At the r²SCAN+rVV10 level, the reaction Si-O + HCl → Si-Cl + H-O of one molecule with one Si-O bond in amorphous SiOₓ with x = 1.5 (modelled as Si44O66) (at one 1.63 Å bond picked for a low product, with the attacked Si bonded to 4 O, and the leaving O to 2 Si at an angle of 153° to the bond) (remark: not checked against measurements; the glass is a bond-switching model) shows an energy of the molecular precursor state relative to the gas-phase molecule plus the empty glass of -0.10 eV.
At the r²SCAN on HSE06 geometries level, C on O's site next to Mg on Hf's site in monoclinic HfO2 (P21/c) (charge 0, spin 1, on the O site with 3 Hf at a mean 2.08 Å, about C1 symmetry, nucleus: Hf with 6 O at 2.03 to 2.28 Å and 1 C at 2.47 Å, 2.47 Å from the atom with the most spin) (remark: the ground state is unsure) shows an integrated spin magnetization in the atom's Voronoi volume of 0.084 electrons.
According to r²SCAN+rVV10, the band of the bend of CH bonded to two C and Ru (mixed with the C-C stretch of CH bonded to two C and Ru; the highest in wavenumber of 6 such; 2 modes per cell) at the reacting site after the step RuCp2 → Ru(C5H5)* + C5H5* on clean Cu(111) surface (0.9 nm² cell) (remark: such values missed their lab check in r2SCAN+rVV10; the product may have lower forms) has an intensity-weighted mean harmonic frequency of 1425 cm-1 and a vibrational wavenumber in the harmonic approximation with hydrogen exchanged for deuterium of 1307 cm-1.
At the r²SCAN molecular dynamics level, the recoil ejection of H from the surface of Si0.5Ge0.5(100)-(2×1), with one H on each dimer atom (kick 25° from the outward normal at a random open azimuth to the H atom, which has 1 H-Ge bond to the surface and is outermost, 1.22 nm² cell at 0 K) (remark: not checked against measurements; from the kinematics of one elastic head-on hit from behind, so not a sputtering threshold) shows a minimum incident He ion energy to reach the recoil threshold of 5.21 eV, a minimum incident Ne ion energy to reach the recoil threshold of 18.5 eV, a minimum incident Ar ion energy to reach the recoil threshold of 34.9 eV, a minimum incident Kr ion energy to reach the recoil threshold of 71.3 eV, a minimum incident Xe ion energy to reach the recoil threshold of 111 eV and a minimum electron kinetic energy needed to reach the recoil threshold of 1.54 keV.
At the transition-state theory on HSE06-D3(BJ)//r²SCAN+rVV10 level, the etch step Cl2(g) → Cl (on its neighbour Ge) + Cl (on the site's own Ge), with the surface's Ge-Ge (the named bond) parted (the first reaction of Cl2 near the Ge-Ge chain bond of (*Ge)(*GeF)GeF2; once the site has reacted with 1 F2) on Ge(110), with one F on each top Ge atom (1.36 nm² cell) (remark: r2SCAN+rVV10 missed its lab check on barriers; another bond may react more easily; this method's largest rise lies between other states) shows a log10(rate/s⁻¹) per free site, from the gas at 1 Torr and 25 °C of -1.9, a log10(rate/s⁻¹) per free site, from the gas at 1 Torr and 250 °C of -0.1, a log10(rate/s⁻¹) per free site, from the gas at 1 Torr and 600 °C of 1.0, a base-10 logarithm of the forward rate constant in s⁻¹ at 25 °C, with the adsorbed state as the initial state of 3.5, a base-10 logarithm of the forward rate constant in s⁻¹ at 250 °C, with the adsorbed state as the initial state of 7.0 and a base-10 logarithm of the forward rate constant in s⁻¹ at 600 °C, with the adsorbed state as the initial state of 8.9.
At the HSE06 hybrid DFT level, Zn_Ge in argutite (germanium(IV) oxide) (charge -1, spin 1/2, about D2h symmetry, nucleus: Zn with 6 O at 1.95 to 2.02 Å, part of the defect and with the most spin) (remark: the isotropic part lacks core polarization) shows an isotropic hyperfine coupling constant of ⁶⁷Zn of -70.2 MHz and an axial hyperfine parameter b(⁶⁷Zn) (where A∥ = a + 2b) of -25.2 MHz.
At the r2SCAN meta-GGA level, α-Ga2O3 in space group R-3c with H on 1.04% of its O sites, N(H) = 6.5×10²⁰ cm⁻³ (periodic array of neutral dopants, at the undoped r2SCAN lattice, no spin-orbit coupling) (remark: not checked against measurements) shows a number of free electrons donated by each dopant atom of 1.
According to r²SCAN molecular dynamics, the recoil ejection of AlF2 from the surface of rearranged amorphous Al2O3 with OH, then modified by adding 7.2 HF per nm² (kick along the outward normal to the group AlF2 as a whole, which has 1 Al-O and 2 Al-F bonds to the surface and whose Al lies 1.99 Å below the highest atom, 1.11 nm² cell at 0 K, one trajectory after a recoil of 11.28 eV, the departing fragment being the kicked atoms with any ligands that hung on them, less any that have broken away) (remark: may be off, as the trajectory didn't conserve energy well; a learned potential made the glass) has a peak restoring force F_max on the ejecting fragment of 5.09 eV/Å and a height gained by the departing fragment at the maximum pull-back force of 0.96 Å.
At the HSE06 hybrid DFT level, substitutional Al on an Ga site near the amorphous Al2O3/amorphous InGaZnO4 interface (6.3 Å into the amorphous InGaZnO4 from interface 1, at a site bonded to 4 O, Fermi level at the VBM of amorphous InGaZnO4, against fcc Al and α-Ga) (remark: one site in one model; a hybrid's energy for a metal is a doubtful reference; not checked against measurements) shows a defect formation energy E_f for q = 0 of -2.73 eV.
At the r²SCAN+rVV10 level, a gain peak (mostly the antisymmetric deformation of CH3 bonded to N; the higher in wavenumber of 2 such) in the infrared difference spectrum (after less before, reacting groups only, field normal to the surface, 20 cm-1 line width) of the step SiMe3(NMe2) → SiMe3* + NMe2* on bare α-quartz SiO2(0001) surface, dangling bonds closed by siloxane bridges (1.4 nm² cell) (remark: such values missed their lab check in r2SCAN+rVV10; the product may have lower forms) shows a harmonic wavenumber of 1518 cm-1.
At the r²SCAN+rVV10//rev-vdW-DF2 level, H abstraction from H2O* forming OH* and H* on Ru(10-15) functionalized with 1.8 acac per nm² (1.69 nm² cell, acac: acetylacetonate) (remark: the same calculation in rev-vdW-DF2 missed its lab check on clean surfaces' barriers; the clean surface's cell may differ in width) shows a change in apparent activation energy relative to the clean surface, both measured from the gas phase of 0.22 eV.
At the LAK on r²SCAN geometries level, an In atom (bonded to 5 O; 3.86 Å from the defect) at an O vacancy (charge +2; the missing O was bonded to 1 In and 2 Ga; nearest metals In at 1.8 Å, Ga at 2.2 Å, Ga at 2.5 Å, In at 3.2 Å and Ga at 3.5 Å) in amorphous indium gallium zinc oxide with an atomic ratio of In:Ga:Zn = 1:4:1 (remark: such values missed their lab check, which had only other elements; a learned potential made the glass; includes a lasting rearrangement of the glass) shows a C_Q (e²qQ/h) of ¹¹⁵In of 252 MHz.
At the r²SCAN+rVV10 level, initially bare Rh(111), after adsorbing 12.1 F per nm² (0.75 nm² cell) (remark: a rebuilt layer, which a real surface needn't reach; r2SCAN+rVV10's magnetism here may be an artefact) shows a mean Bader charge on the unmodified surface, lifted Rh bonded to 4 added F of -0.05 e and an average Bader charge after modification on lifted surface Rh bonded to 4 added F of 1.22 e.
According to DD-PBE0 on HSE06 geometries, the Ga_Zr-Al_Zr complex in monoclinic zirconium(IV) oxide (P21/c) (charge -1, spin 1/2, about C1 symmetry) (remark: this charge is never the stable one) has a sum of Al atomic spin populations of -0.01 electrons, a sum of Ga atomic spin populations of 0.00 electrons, a sum of O atomic spin populations of 1.02 electrons and a sum of Zr atomic spin populations of -0.01 electrons.
At the r²SCAN-D4/SMD//B3LYP-D4 with 12 explicit outer waters level, the aqueous half-reaction [MoOCl2(OH)3]²⁻ + H⁺ + e⁻ ⇌ [MoCl2(OH)4]²⁻ (remark: the method's mean absolute error on like measurements is 0.30 V) shows a standard-state reduction potential referenced to SHE of -0.35 V.
According to rev-vdW-DF2, substitutional Mo on the Ta site 0.6 Å below the N-terminated ε-TaN(10-11) surface (remark: this method missed its lab check on pure metals) has an E_sub (Mo replacing Ta, solid Mo and Ta as references) of 1.05 eV and an energy of segregation from the corresponding site 3.7 Å deep to this site (negative if favorable) of -0.96 eV.
At the DFT-LDA level, an NbOI2-type monolayer of TaOBr2 (in a form with no polar shift, on the polar form's lattice) (remark: not checked against measurements; it has no polar well) shows an energy relative to the polar phase of 0.0 meV per 8-atom cell.
At the HSE06 ΔSCF on r²SCAN+rVV10 geometries level, an O atom (bonded to H and C; donating an H bond to O) of intact adsorbed acetylacetone (enol) on bare Si(111), with adatoms and rest atoms (2×2) (coverage 0.65 per nm²) (remark: not checked against measurements; the real surface's full reconstruction is left out; at best metastable, as a reacted form is lower) shows an O 1s core-level shift (CLS) vs. O bonded to H and C in gas-phase Hacac of -1.89 eV.
At the r²SCAN+rVV10//rev-vdW-DF2 level, H transfer from CH3OH* to Me-amd* to form HMe-amd* and CH3O* on Co(0001) (HMe-amd: N,N'-dimethylacetamidine, Me-amd: N,N'-dimethylacetamidinate) (remark: the same calculation in rev-vdW-DF2 missed its lab check) shows a reaction barrier referenced to the separately adsorbed reactants of 0.19 eV.
According to HSE06-D3(BJ)//r²SCAN+rVV10, a neutral Zn atom on Ga's site in clean GaP (110) facet (1.25 nm² cell) (remark: r2SCAN+rVV10 missed its lab check; its electronic state is in doubt) has a segregation energy from the sixth atomic layer to the top atomic layer, negative if favourable of -0.51 eV, an E_seg(6→2), negative = favourable of -0.04 eV, a segregation energy from the sixth atomic layer to the third atomic layer, negative if favourable of -0.07 eV and an E_seg, 6th → 4th layer (negative if favorable) of -0.03 eV.
At the r2SCAN meta-GGA level, Ta at the [1-10]-tilt Σ3 (112) coherent twin boundary in body-centered cubic W (substituting for W, 2.71 solute atoms per nm²) (remark: the solute's site lies off the boundary plane) shows a shortest Ta-W contact of 2.77 Å, a Bader charge on the tantalum solute of 0.82 e and an increase in normal expansion over the pure, solute-free grain boundary of 0.03 Å.
At the PBE0-D3(BJ) on r²SCAN+rVV10 geometries level, the reaction Nb-O + HCl → Nb-Cl + H-O of one molecule with one Nb-O bond in Nb2O5 (amorphous) (at one 2.09 Å bond picked for a low transition state, with the attacked Nb bonded to 5 O, and the leaving O to 2 Nb at an angle of 127° to the bond) (remark: the same calculation in r2SCAN+rVV10 missed its lab check on reaction energies; a learned potential made the glass; other bonds change too; the search is unsure in glasses with a metal; the molecule falls apart with no barrier; the attacked bond doesn't fully break) shows an energy of the product minus that of the free molecule plus the empty glass of -1.06 eV.
At the r²SCAN ΔSCF level, an O atom (neighbours Zn at 1.86 Å (which has 4 O), In at 2.03 Å (5 O), In at 2.12 Å (5 O); 2.11 Å from the defect) at an O vacancy (charge +2; the missing O was bonded to 3 In; nearest metals In at 2.1 Å, In at 2.1 Å, In at 2.7 Å, Zn at 3.0 Å and In at 3.8 Å) in non-crystalline In-Zn oxide of metal composition In:Zn = 5:1 (remark: not checked against measurements; a learned potential made the glass; without the cell's charged background, about 0.2 eV higher per unit of positive charge) shows an O 1s binding energy relative to the average for oxygen in the defect-free film of 0.63 eV.
At the rev-vdW-DF2 level, WO2Cl2 on Si-terminated tetragonal WSi2(112) with 4.8 CH3 nm⁻² preadsorbed (1.24 nm² cell) (remark: this method missed its lab check on clean surfaces; the surface itself rearranges; the layer rearranges into a higher form than its reference, and a lower one may exist; it may split as it lands) shows a change in adsorption energy relative to the clean surface (positive = weaker binding) of 1.80 eV.
According to r2SCAN meta-GGA, interstitial Cl in IrO2 (P42/mnm) (another low site, Cl takes a site of O and pushes that atom out, Cl next to 3 Ir and 4 O, host O displaced off the lattice sites, 0.26 Å from the nearest ideal O site) has a net Bader charge of chlorine of -0.29 e and a volume of the Cl atom's Bader basin of 15.2 Å^3.
At the HSE06-D3(BJ)//r²SCAN+rVV10 level, the etch step (*N)2(*NH)SiCl + HF(g) → (*N)2SiClF + *NH2 (HF breaking the Si-N back bond (to *NH)) on β-Si3N4(0001) (Cl: 6.0 nm⁻², NH: 6.0 nm⁻²) (1.50 nm² cell) (remark: not checked against measurements; other bonds change too) shows a reaction energy E_rxn of product formation at the best site located, referenced to infinitely separated reactants of 1.44 eV.
According to optB88-vdW//rev-vdW-DF2, Mo(PF3)5* on Si-terminated Mo5Si3(110) (remark: the same calculation in rev-vdW-DF2 missed its lab check) has a formation energy relative to Mo(s), HF(g), PH3(g) and H2(g) of -11.11 eV.
According to r2SCAN meta-GGA, BAs (F-43m) with Sn on 3.12% of the B sites (1.1×10²¹ cm⁻³) (periodic array of neutral dopants, at the undoped r2SCAN lattice, no spin-orbit coupling) (remark: not checked against measurements) has an ε_F − ε_c for the undoped host with a jellium background at matched electron concentration of 0.301 eV.
According to r²SCAN+rVV10, OH on NH2/H-terminated GaN(10-10), one NH2 per top Ga and one H per top N (coverage 1.01 per nm², reacted: its O on 1 Ga, H2N came loose from the slab, and in the surface 1 Ga-N bond opened) (remark: not checked against measurements; other products may be lower) has an adsorption energy with surface reaction, referenced to the gas-phase molecule (exothermic negative) of -1.40 eV.
At the r2SCAN meta-GGA level, O interstitial in amorphous In2O3 (mean over sites) (remark: a learned potential made the glass; not checked against measurements; it may sooner change its charge at most sites; a lower hop is often missed) shows a lowest single-hop barrier (charge -2, the spare oxide ion moves on) of 0.86 eV and a lowest single-hop barrier (charge 0, the O-O bond passes to another pair of O) of 0.96 eV.
At the r²SCAN+rVV10 level, a surface Al atom (bonded to 3 N, and to Cl of the adsorbate; 1.7 Å below the adsorbate-free surface's top heavy atom; one of 2 alike) beside intact adsorbed TiCl4 on F/AlN(0001) at θ = 0.75 F per surface Al (coverage 1.00 per nm²) (remark: the slab has an unscreened polarization field; a bond of the surface opens) shows an aluminum–nitrogen bond length of 1.88 Å and an Al(surface)-Cl(adsorbate) bond distance of 2.31 Å.
At the PBE0-D3(BJ)//ωB97X-D3(BJ) level, the product complex for the gas-phase abstraction reaction MoO2F2 + SiCl3 → MoO2F + SiCl3F (doublet) (remark: not checked against measurements) shows an enthalpy minus the summed enthalpies of the isolated reactants, all at 298 K of -94.6 kJ/mol.